Simulation summary

ordered Ba0.25Sr0.5Ca0.25Se (P2/m, monoclinic) | r2SCAN+rVV10 | root mean square displacement (RMSD) of Ca along the crystallographic a axis at 298 K: 0.110 Å | u_rms(Ca) along b at 298 K: 0.110 Å | rms vibrational amplitude of calcium in the c direction at 298 K: 0.105 Å | root mean square displacement (RMSD) of Se along the crystallographic a axis at 298 K: 0.100 Å | u_rms(Se) along b at 298 K: 0.099 Å | rms vibrational amplitude of selenium in the c direction at 298 K: 0.100 Å
Ca3Zn2P4 (C2/m) | r2SCAN | root mean square displacement (RMSD) of P along the crystallographic a axis at 298 K: 0.087 Å | u_rms(P) along b at 298 K: 0.095 Å | rms vibrational amplitude of phosphorus in the c direction at 298 K: 0.087 Å
sodium gallium sulfide (Na3GaS3) (P21/c, monoclinic) | r2SCAN | root mean square displacement (RMSD) of S along the crystallographic a axis at 298 K: 0.155 Å | u_rms(S) along b at 298 K: 0.135 Å | rms vibrational amplitude of sulfur in the c direction at 298 K: 0.158 Å
indium(III) arsenate (I41/amd, tetragonal) | r2SCAN | rms vibrational amplitude of indium in the c direction at 298 K: 0.065 Å | rms displacement of In perpendicular to c at 298 K: 0.070 Å | rms vibrational amplitude of arsenic in the c direction at 298 K: 0.054 Å | rms displacement of As perpendicular to c at 298 K: 0.069 Å | rms vibrational amplitude of oxygen in the c direction at 298 K: 0.079 Å | rms displacement of O perpendicular to c at 298 K: 0.102 Å